Computed values

Compound, Space group, Method, Result
ZrPd3, P63/mmc, r2SCAN, field gradient Vzz (Zr) -4.48 ×10²¹ V/m²; field gradient's asymmetry (Zr) 0.00; quadrupole coupling size (Zr) 19.1 MHz; highest NQR line (Zr) 5.72 MHz; field gradient Vzz (Pd) 9.23 ×10²¹ V/m²; field gradient's asymmetry (Pd) 0.07
CoTa2S5, Cmcm, r2SCAN+rVV10, states at the Fermi level 0.13 per eV per atom